ordered GaSb<sub>0.5</sub>As<sub>0.5</sub> in #115, +2.25% shear strain between [100] and [001] by HSE06@PBE -> calculated minimum direct band gap 0.813 eV [measured: unstrained GaSb0.5As0.5 (alloy, F-43m): band gap = 0.81 eV]
wurtzite GaAs in #186 by WC -> calculated minimum direct band gap 0.375 eV [measured: GaAs (F-43m): band gap = 1.4 eV (300 K)]
tantalum vanadium molybdenum oxide TaVMoO<sub>8</sub> in #8, -3% biaxial strain in the (100) plane by rSCAN -> calculated minimum direct band gap 1.991 eV
WMoSe4, sheet, +2.4% uniaxial strain along a shortest lattice vector by GFN1-xTB (tight binding) -> calculated minimum direct band gap 1.509 eV
ordered W<sub>0.25</sub>Mo<sub>0.75</sub>O<sub>3</sub> in #6, -1.2% biaxial strain in the (001) plane by B3LYP -> calculated minimum direct band gap 3.721 eV
TiZr3O8 in I4/mmm, at 6 GPa by HSE06 hybrid DFT -> calculated minimum direct band gap 3.397 eV
Rb<sub>2</sub>Au<sub>2</sub>I<sub>5</sub>Cl in #8, -3% biaxial strain in the (100) plane by HSE06@PBE -> calculated minimum direct band gap 0.788 eV
Cd4SSeTe2 in No. 156, uniaxial [0001] strain of -2% by HSE06 hybrid DFT -> calculated minimum direct band gap 0.834 eV